First-principles data

We ran PET-MAD-S 1.6 (machine-learned potential) on Nb$_2$V (Cmmm, No. 65) and found that its shear modulus (VRH average) is 23.71 GPa, its VRH Young's modulus is 67.22 GPa, its Poisson's ratio (Hill) is 0.417, its longitudinal wave velocity of the polycrystalline aggregate is 4.619 km/s, its shear sound speed (polycrystalline) is 1.739 km/s and its θ$_D$^el is 229.8 K. When Ba2MgAu (P3m1) is calculated with MACE-MPA-0 (machine-learned potential), the shear modulus (VRH average) is 6.45 GPa, the VRH Young's modulus is 16.44 GPa, the elastic modulus C$_{11}$ is 22.69 GPa, the elastic modulus C$_{12}$ is 9.29 GPa, the elastic modulus C$_{13}$ is 6.79 GPa and the elastic modulus C$_{33}$ is 19.09 GPa. When HgSr (Pm-3m, No. 221) is calculated with PET-OMAD-S (machine-learned potential), the shear modulus (VRH average) is 18.40 GPa, the VRH Young's modulus is 46.18 GPa, the elastic modulus C$_{11}$ is 51.86 GPa, the elastic modulus C$_{12}$ is 21.16 GPa, the elastic modulus C$_{44}$ is 20.77 GPa and the Poisson's ratio (Hill) is 0.255. We ran MACE-MPA-0 (machine-learned potential) on Mo$_3$NbW (R3m, No. 160) and found that its shear modulus (VRH average) is 118.6 GPa, its VRH Young's modulus is 316.2 GPa, its elastic modulus C$_{11}$ is 466.9 GPa, its elastic modulus C$_{12}$ is 229.5 GPa, its elastic modulus C$_{13}$ is 255.6 GPa and its elastic modulus C$_{33}$ is 430.9 GPa.